At the r2SCAN level, vanadium replacing Ca in calcium fluoride in Fm-3m, #225 shows a nearest-neighbour V–F distance, charge state +3 of 1.84 Å, an off-center distance of the V dopant, charge state +3 of 0.01 Å, a nearest-neighbour V–F distance, charge state +2 of 1.97 Å, an off-center distance of the V dopant, charge state +2 of 0.01 Å, a nearest-neighbour V–F distance, charge state 0 of 2.18 Å and an off-center distance of the V dopant, charge state 0 of 0.00 Å.